DFT results

HSE06 hybrid DFT gives an O vacancy near the interface of SiO2 on Si(111) (3.8 Å into the amorphous SiO2 from interface 2, at a site bonded to 2 Si) (remark: one site in one model; one charge is only metastable; this method missed its lab check) a (+2/0) charge transition level above the Si VBM of -0.62 eV, an energy from the +2/0 defect level up to the conduction band minimum of silicon of 1.75 eV, an ε(+2/0) − E_VBM, a-SiO2 of 2.98 eV, an energy from the +2/0 transition level up to the amorphous SiO2 CBM of 4.50 eV, a (+1/0) charge transition level above the Si VBM of -1.55 eV and an energy from the +1/0 defect level up to the conduction band minimum of silicon of 2.68 eV.